First-principles data

Formula, Space group, Case, Method, Ru Mössbauer shift δ (w.r.t. Ru metal) [mm/s], Quadrupole coupling eQV_zz at the Ru site [mm/s]
cubic ZrRuIrGa, F4̄3m, ruthenium-99 Mössbauer spectra, DFT-r2SCAN, -0.55, 0.00